## trigonal Al4 S3 Se1 (space group P3m1, trigonal)
PBE+D3(BJ) results
mean electron effective mass: 0.51 electron masses

## hexagonal Mo1 S8 W3 (space group P6̄m2, hexagonal), +0.5% uniaxial strain along [1-100]
GFN1-xTB (tight binding) results
lowest optical phonon at the zone centre (negative if imaginary): 14.66 cm⁻¹

## hexagonal Ge3 Pb1 (space group P6̄m2, hexagonal)
PET-OMat-S (machine-learned potential) results
formation energy: 0.17 eV per atom

## rhombohedral Ga2 In1 N5 Sc2 (space group R3m, rhombohedral)
r²SCAN results
volume: 10.9 Å³ per atom

## MoGeO4 (space group Cmmm)
PBEsol results
remark: doubtful: it includes the strain energy of another functional's geometry
formation energy: -1.79 eV per atom

## tetragonal La1 Sc1 Si1 (space group I4/mmm, tetragonal), on the lattice of LaScGe
PBEsol results
density of states within about 0.2 eV of the Fermi level: 1.261 states/eV per atom

## rhombohedral Mo1 S1 Te1 (space group R3m, rhombohedral)
optB88-vdW results
formation energy: -0.57 eV per atom

## zinc-blende SiGe (space group F-43m), at 4 GPa
r²SCAN results
volume: 20.4 Å³ per atom

## rhombohedral In1 O3 Sc1 (space group R3̄, rhombohedral)
PBEsol results
volume: 12.2 Å³ per atom

## hexagonal WO₃ (space group P6/mmm, hexagonal)
r²SCAN results
transverse speed of sound in a polycrystal: 4.366 km/s
elastic Debye temperature: 585.3 K
measured: WO3 (phase not stated): Debye temperature 380 K (1 to 55 K, calorimetric, heat capacity)

## monoclinic Ge4 Se1 Te3 (space group C2/m, monoclinic)
HSE06@PBE results
calculated band gap: 0.56 eV

## In2MnFeO6 (space group P-6m2), +3% biaxial strain in the (0001) plane, other dimensions held
PBEsol results
mean distance to the nearest neighbour: 2.026 Å
shortest distance from Mn to its first shell of neighbours: 1.910 Å
longest distance from Mn to its first shell of neighbours: 1.992 Å

## ilmenite-type ZnTiO₃
PBEsol results
hole mass (harmonic mean over directions): 1.405 m_e

## tetragonal Be2 Cd3 S4 Te1 (space group I4̄m2, tetragonal)
PET-OMat-S (machine-learned potential) results
shear modulus (Hill average): 16.99 GPa
Young's modulus (Hill average): 46.61 GPa
elastic constant C11: 87.23 GPa
elastic constant C12: 38.39 GPa
elastic constant C13: 51.25 GPa
elastic constant C33: 91.56 GPa

## Ba2TiTaO6 (space group P4/mmm), +1% biaxial strain in the (001) plane
MACE-MPA-0 (machine-learned potential) results
volume: 14.0 Å³ per atom

## trigonal Ge1 Sc4 Te7 (space group P3̄m1, trigonal)
rVV10 results
hole mass (harmonic mean over directions): 0.402 m_e
shear modulus (Hill average): 18.95 GPa
Young's modulus (Hill average): 47.69 GPa
elastic constant C11: 71.68 GPa
elastic constant C12: 19.76 GPa